Calculated properties

Formula & Method & Remark & Result \\
\hline
As13Te39Se48 glass & r2SCAN+rVV10 & a learned potential made the glass & harmonic cV at 100 K 0.199 kJ/(kg K); harmonic cV at 150 K 0.226 kJ/(kg K); harmonic cV at 200 K 0.238 kJ/(kg K); harmonic cV at 250 K 0.244 kJ/(kg K); harmonic cV at 300 K 0.247 kJ/(kg K); harmonic cV at 400 K 0.251 kJ/(kg K) \\
amorphous Si64Ge36 oxide & r2SCAN with HSE06's shift & a learned potential made the glass & computed optical band gap (Tauc) 5.831 eV; real part of the refractive index at 633 nm 1.523 \\